DFT results

formula, space group, method, heat of formation [eV per atom]
ScCu3AuSn, R3m, GGA-PBEsol, -0.28